CdZn3Se2Te2 (Cm), +1.2% biaxial strain in the (001) plane by hybrid DFT (HSE06) -> distance from cadmium to the furthest atom in its first coordination sphere 2.819 Å, perpendicular strain ε_⊥ along the (001) normal -1.183 %